DFT results

Calculations on the reaction O-H* + Si2Cl6 → O-Si(SiCl3)Cl2* + HCl (first ligand exchange; SiCl3 = trichlorosilyl) on monoclinic ZrO2(-111) hydroxylated to 4.5 bridging OH/nm² (1.33 nm² supercell) with r2SCAN+rVV10 (remark: includes a rearrangement of the surface) yield a zero-point correction to the adsorption energy of the unreacted molecule of 0.02 eV.
With r2SCAN+rVV10, we obtain for the etch step (*Ge)2(*GeH)Si(OH) + HCl(g) → (*Ge)(*GeH)SiCl(OH) + *GeH (HCl breaking the Si-Ge back bond) on Si0.5Ge0.5(100) fully covered by OH–Si–Ge–H dimers, with the adsorbates on alternating sides of the row (fourfold-coordinated Si, initially 1.66 Å from O and 2.38/2.39/2.46 Å from its Ge neighbors, 2.39 Å bond dissociates, 1.22 nm² simulation cell) (remark: one random arrangement of the alloy) a ΔZPE for reactant adsorption of 0.06 eV and a ΔE_ZPE for forming the product from the separated reactants of 0.08 eV.
Calculations on the etch step CH3F(g) → CH3 (on 1 O) + F (on 1 Ti), with the surface's Ti-O parted (CH3F breaking its C-F bond) on bare anatase TiO2(001) (1.28 nm² cell) with r2SCAN+rVV10 (remark: the surface is metastable, as it has a lower form) yield a ΔZPE of adsorption before reaction of 0.07 eV and a reaction ZPE change, ΔZPE_rxn (product minus separated reactants) of 0.07 eV.
Calculations on the reaction AlCl3 → AlCl2* + Cl* (dissociative adsorption) on bare Ge(100) surface with buckled (asymmetric) dimers ordered p(2×2) (1.28 nm² surface cell) with r2SCAN+rVV10 yield a zero-point correction to E_ads before reaction of 0.03 eV and a difference in zero-point energy between the product and the separated reactants (product minus reactants) of 0.02 eV.